| Crystal | Symmetry | Case | Functional | Remark | Result |
|---|---|---|---|---|---|
| Ta4WC5 | C2/m | (100) surface, 18.0 Å film | HSE06 hybrid DFT | - | electronic density of states near the Fermi level (within about 0.2 eV) 0.255 states/eV per atom |
| (311) L12 Ni₃Ge surface | Pm3̄m | slab thickness = 4.3 Å | BEEF-vdW | - | electronic density of states near the Fermi level (within about 0.2 eV) 1.021 states/eV per atom |
| (100) MgLaCu₂Al surface | I4̄m2 | slab thickness = 8.3 Å | r2SCAN meta-GGA | doubtful | electronic density of states near the Fermi level (within about 0.2 eV) 0.806 states/eV per atom |
| BaPdIn | C2/m | (001) surface, 17.1 Å film | GGA-PBEsol | - | electronic density of states near the Fermi level (within about 0.2 eV) 0.657 states/eV per atom |
| (100) SrLaSi₄ surface | I4̄m2 | slab thickness = 4.4 Å | r²SCAN+SOC | - | electronic density of states near the Fermi level (within about 0.2 eV) 0.605 states/eV per atom |
| NbV6Mo2 | - | (001) film, about 9 Å thick (on the ordered crystal's own axes), with Ta for the outermost V | GGA-PBEsol | - | electronic density of states near the Fermi level (within about 0.2 eV) 1.319 states/eV per atom |
| Ba₃Ag₄Sn₂ | C2/m | - | HSE06 hybrid DFT | - | electronic density of states near the Fermi level (within about 0.2 eV) 0.413 states/eV per atom |
| (100) LaNiSiN surface | P4/nmm | slab thickness = 5.7 Å | r²SCAN+rVV10 | - | electronic density of states near the Fermi level (within about 0.2 eV) 0.443 states/eV per atom |
| Nb2IrCo3 | P63/mmc | (10-10) surface, 12.3 Å film | r2SCAN meta-GGA | - | electronic density of states near the Fermi level (within about 0.2 eV) 1.177 states/eV per atom |
| (100) SrPdP surface | I4₁md | slab thickness = 10.5 Å | HSE06 hybrid DFT | - | electronic density of states near the Fermi level (within about 0.2 eV) 0.409 states/eV per atom |
| RuPdP | F-43m | - | HSEsol | - | electronic density of states near the Fermi level (within about 0.2 eV) 0.305 states/eV per atom; mean magnitude of the group velocity on the Fermi surface 9.163 10⁵ m/s |
| (010) Ag₂AlTe₃ surface | Cc | slab thickness = 6.6 Å | HSE06 hybrid DFT | - | electronic density of states near the Fermi level (within about 0.2 eV) 0.527 states/eV per atom |
| TiCo3 | P63/mmc | (0001) surface, 18.5 Å film | GGA-PBEsol | - | electronic density of states near the Fermi level (within about 0.2 eV) 1.209 states/eV per atom; DOS spin polarization near E_F -50.28 %; largest local magnetic moment (spin contribution) 1.291 μB |
| (112̄0) GaAl₅ surface | P6̄m2 | slab thickness = 4.3 Å | HSE06 hybrid DFT | doubtful | electronic density of states near the Fermi level (within about 0.2 eV) 0.351 states/eV per atom |
| (100) Sc₄TiSb₅ surface | I4/mmm | slab thickness = 8.1 Å | vdW-DF2 | - | electronic density of states near the Fermi level (within about 0.2 eV) 0.584 states/eV per atom |
| Hf2ZnC | R-3m | - | r²SCAN-L | - | electronic density of states near the Fermi level (within about 0.2 eV) 0.458 states/eV per atom; mean magnitude of the group velocity on the Fermi surface 4.153 10⁵ m/s |
| (110) Heusler ScNi₂Ga surface | - | slab thickness = 4.2 Å | BEEF-vdW | - | electronic density of states near the Fermi level (within about 0.2 eV) 0.657 states/eV per atom |
| (101̄1) Hf₁₀Ga₆N surface | P3̄1m | slab thickness = 8.7 Å | BEEF-vdW | - | electronic density of states near the Fermi level (within about 0.2 eV) 0.913 states/eV per atom |
| ZrCoSi | P4/nmm | (100) surface, 13.0 Å film | HSE06 hybrid DFT | - | electronic density of states near the Fermi level (within about 0.2 eV) 0.410 states/eV per atom |
| (112̄0) ordered Ba₀.₅Ca₀.₅CuSi surface | P3̄m1 | slab thickness = 8.2 Å | r2SCAN meta-GGA | - | electronic density of states near the Fermi level (within about 0.2 eV) 0.887 states/eV per atom |
| RhZn2Ga | P21/m | - | TM | - | electronic density of states near the Fermi level (within about 0.2 eV) 0.378 states/eV per atom |
| Au₂Cu₃In | P6̄2m | - | HSE03 | - | electronic density of states near the Fermi level (within about 0.2 eV) 0.290 states/eV per atom |
| NbW₂Mo | - | (010)-oriented film, thickness t ≈ 9 Å (ordered-cell indices), Co substitution at the outermost Mo sites | HSE06 hybrid DFT | doubtful | electronic density of states near the Fermi level (within about 0.2 eV) 0.714 states/eV per atom |
| (100) Sr₂Sc₂Bi₂S surface | I4/mmm | slab thickness = 12.2 Å | GGA-PBEsol | - | electronic density of states near the Fermi level (within about 0.2 eV) 0.965 states/eV per atom |
| Sr3InAlSi2 | Imm2 | (010) surface, 11.9 Å film | SOGGA | - | electronic density of states near the Fermi level (within about 0.2 eV) 0.468 states/eV per atom |
| Pd₅SnSe₂ | I4/mmm | 2D slab, 2L | HSE06+D3(BJ) | - | electronic density of states near the Fermi level (within about 0.2 eV) 0.361 states/eV per atom |
| (100) Y₄Ru₃Ni surface | I4/mmm | slab thickness = 9.5 Å | HISS | - | electronic density of states near the Fermi level (within about 0.2 eV) 0.514 states/eV per atom |
| SrPdSb | I41md | (100) surface, 11.2 Å film | GGA-PBEsol | - | electronic density of states near the Fermi level (within about 0.2 eV) 0.510 states/eV per atom |
| (100) YOs₂Si₂ surface | I4/mmm | slab thickness = 8.2 Å | GGA-PBEsol | - | electronic density of states near the Fermi level (within about 0.2 eV) 0.817 states/eV per atom |
| TaSn₃S₄Se₄ | Pm | 2D slab, 1-layer slab | r²SCAN+D3(BJ) | doubtful | electronic density of states near the Fermi level (within about 0.2 eV) 0.227 states/eV per atom |
| (101̄1) AlB2-type TaB₂ surface | - | slab thickness = 12.4 Å | HISS | - | electronic density of states near the Fermi level (within about 0.2 eV) 0.174 states/eV per atom |
| (101̄0) YCuPb surface | P6₃mc | slab thickness = 3.9 Å | r²SCAN+rVV10 | - | electronic density of states near the Fermi level (within about 0.2 eV) 0.685 states/eV per atom |